Simulation summary

Calculations on orthorhombic lead gallium fluoride (PbGaF5) (P2_12_12_1) with DD-r2SCANH with spin-orbit coupling yield a calculated band gap Eg of 8.17 eV.
Calculations on monoclinic CaLi2N6Na2Si2Sr2 (Cm) (gap: HSE06, wavelength: 589, thickness: 500) with r2SCAN with independent particles and HSE06's gap, at 589 nm yield a refractive index at 589 nm (for photon energies below the direct gap) of 2.17 and a birefringence Δn at 589 nm for a photon energy below the direct gap of 0.109.
With r2SCAN+D4, we obtain for trigonal titanium molybdenum telluride (TiMo3Te8) (P-3m1) a net magnetic moment μ of 0.00 Bohr magnetons per atom.
With r2SCAN meta-GGA, we obtain for BaSO4 (Pnma) a net magnetic moment μ of 0.00 Bohr magnetons per atom.
Calculations on monoclinic bismuth gallium oxide (Bi4Ga2O9) (P2_1/c) with r2SCAN meta-GGA yield a volume of 16.2 A^3/atom.
With r2SCAN meta-GGA, we obtain for the (01-12) surface of Y2WIr3 (R-3m) an electron work function of 3.72 eV.
With the study of a defect (r2SCAN, against HSE06's band edges), we obtain for the H_i defect in sphalerite (SZn) a mid-gap defect formation energy in the most favourable chemical-potential limit of 2.12 eV.
Calculations on the (100) facet of cubic cobalt zinc nitride (Co3ZnN) (Pm-3m) (spin-restricted) with r2SCAN meta-GGA yield a surface formation energy of 1.68 J m-2.